Simulation summary

Calculations on Mg17HgSi9 (space group R3) (temperature: 300, bands: hse06, carriers: holes, doping: 19) with AMSET without the carriers' screening of phonons (r2SCAN's bands fitted to HSE06's, with spin-orbit coupling) yield a mobility of holes at 300 K by AMSET of 184 cm²/(V s), a mobility of holes at 300 K by AMSET along the second-best axis of 203 cm²/(V s), a share of polar phonons in the pure crystal's scattering of holes at 300 K of 91 %, a rate at which polar phonons scatter holes in the pure crystal at 300 K of 23.4 per ps, a mobility with 10¹⁹ holes per cm³ at 300 K by AMSET of 121 cm²/(V s) and a conductivity with 10¹⁹ holes per cm³ at 300 K by AMSET of 193 S/cm.